ZrO2 (polar orthorhombic Pca2₁) doped with Ca on 3.12% of the cation sublattice and charge-balanced by vacancies on 1.56% of O sites, (001) film at 0% biaxial strain, one quasi-random Zr31CaO63 cell, uniform polarization reversal with the polar and spacer layers swapping roles
functional: r2SCAN+rVV10
remark: not checked against measurements
ferroelectric switching energy barrier: 41.9 meV per formula unit
energy difference between the reversed and initial states at fixed dopant positions: 18.2 meV per formula unit
spontaneous polarization Ps (half the switched charge along c): 49.1 μC cm⁻²

InGaZnO4 in a low-density amorphous state at 5.24 g/cm³, O atom (bonded to 2 In and 1 Zn; 2.53 Å from the defect) at interstitial H (charge -1; as H on metal; nearest metals Zn at 1.6 Å, Zn at 1.7 Å, Ga at 2.7 Å, Zn at 3.1 Å and In at 3.1 Å)
functional: r²SCAN
remark: not checked against measurements; a learned potential made the glass; usually not the lowest form at this charge; without the cell's charged background, about 0.2 eV higher per unit of positive charge; with the core hole its sign may differ
initial-state O 1s core-level shift (CLS) from the mean O binding energy in the defect-free film: -0.21 eV
initial-state oxygen 1s core-electron binding energy minus that of the same atom without the defect: -0.03 eV